Simulation summary

Compound	Case	Method	Remark	Result
NH$_{3}$⁺ + W(CO)$_{2}$ + 2e⁻ fragmentation channel of gas-phase W(CO)$_{2}$(NH$_{3}$) under electron impact	-	B2GP-PLYP-D3(BJ)//ωB97X-D3(BJ)	not checked against measurements	thermochemical threshold energy at 0 K 11.60 eV
alpha-Al$_{2}$O$_{3}$	cadmium replacing aluminum, total magnetization (μB): 1 for q = 0, 0 for q = -1	HSE06	such values missed their lab check	emission width at 0 K (electron capture at charge 0) 0.59 eV
Si0.5Ge0.5(100)-(2×1), with one H on each dimer atom, then modified (added HCl: 4.9 per nm²)	recoil ejection of SiCl3 from the surface, kick along the outward normal to the group SiCl3 as a whole, which has 1 Si-Ge bond to the surface and whose Si lies 1.18 Å below the highest atom, 1.22 nm² cell at 0 K	r2SCAN	Bader's method divides the host's own bonds unreliably	Bader charge of the kicked Si (before the kick) 2.17 e; mean Bader charge of the Ge bonded to it (before the kick) -0.01 e
tetragonal Hf$_{0.5}$Zr$_{0.5}$O$_{2}$ in P42/nmc with Ge at 3.12% of the cation sites and uncompensated O vacancies at 1.56% of the O sites	relaxed lattice parameters and positions (zero stress), one Zr$_{16}$Hf$_{15}$GeO$_{63}$ SQS, no configurational averaging	r2SCAN	not checked against measurements; the tetragonal cell is distorted, and is tetragonal only on average	mean optical permittivity 4.94
clean Mo(110) surface	reaction [C2H5S]* + Mo(CO)6 → [C2H5S]Mo(CO)5* + CO at a full inhibitor layer of ethanethiol (bound by EtSH → C2H5S* + ½ H2; 5.9 per nm²), less one molecule per cell,, supercell area 1.54 nm², p$_{gas}$ = 10 Pa	transition-state theory on optB88-vdW//r²SCAN+rVV10	not checked against measurements; from a constrained structure, not a true saddle; the separated products may be too high; with estimated vibrations	log10 of the net rate per site in s⁻¹, ignoring competing reactions (150 °C) -12.1; log10 of the net rate per site in s⁻¹, ignoring competing reactions (250 °C) -10.3; log10 of the net rate per site in s⁻¹, ignoring competing reactions (350 °C) -8.9
hydroxylated monoclinic HfO2(-111), with 2.3 terminal OH and 2.3 bridging OH per nm²	Hf atom (bonded to 4 F, and to 2 O of the surface) of intact adsorbed HfF4, coverage 0.76 per nm²	PBEsol ΔSCF on r²SCAN+rVV10 geometries	its lab check passed, but had no case like this; less sure for a transition metal in a compound	core-level Hf 4f7/2 binding-energy shift (relative to the substrate's own line) 0.93 eV
AlN(10-10), with one NH2 on each top Al and one H on each top N, after replacing 6.5 NH2 per nm² by F	removal of one surface atom as AlF3(g), 0.93 nm^2 surface supercell	RPBE//r²SCAN+rVV10	not checked against measurements; an upper bound	removal energy (at the easiest site found, with any ligands taken from the surface) 6.21 eV
amorphous In-Ga-Zn-O (In:Ga:Zn = 3:1:2)	In atom (neighbours O at 2.03, 2.08, 2.10, 2.16 and 2.49 Å; nearest metal Zn at 3.25 Å), quenched sample no. 3, free of defects	r2SCAN	not checked against measurements; a learned potential made the glass	initial-state In 1s binding-energy shift (relative to its element's mean in the defect-free film) -0.15 eV
aqueous C4H3O5³⁻	singlet; ligand, in any protonation state: L-malate	B3LYP-D4/C-PCM with no outer waters	-	highest harmonic wavenumber 3097 cm-1
amorphous Si$_{3}$N$_{4}$ with 4.3 NH$_{2}$ and 4.3 NH per nm², with adsorbed SiH$_{4}$	molecular adsorption, coverage 0.86 nm⁻²	r²SCAN+rVV10	not checked against measurements; one small patch, and a learned potential made the glass; the surface is metastable, as it has a lower form	adsorption energy (negative if bound) -0.37 eV
coherently strained Zn on V(100)	-	r²SCAN+rVV10	-	biaxial misfit strain (positive if stretched) (against bcc (100) at the same volume per atom) -2.5 %
isolated neutral He–N atom pair	collision treated classically, repulsive wall only, lowest state found, as a function of relative translational energy	scalar-relativistic r²SCAN	not checked against measurements	momentum-transfer cross section (at 100 eV) 0.571 Å²; momentum-transfer cross section (at 300 eV) 0.255 Å²; momentum-transfer cross section (at 1000 eV) 0.0758 Å²; momentum-transfer cross section (at 3000 eV) 0.0184 Å²